Calculated properties

GGA-PBEsol predicts that Ag1 Ga1 Ti1 Zn1 in P4mm has an orientation-averaged ρλ product of 14.67 10⁻¹⁶ Ω m², a ρλ perpendicular to the c-axis of 13.89 10⁻¹⁶ Ω m², a bulk resistivity × MFP, c direction of 16.52 10⁻¹⁶ Ω m², a VRH Poisson's ratio of 0.324, a polycrystalline longitudinal sound velocity of 4.810 km/s and an isotropic aggregate V_S of 2.454 km/s.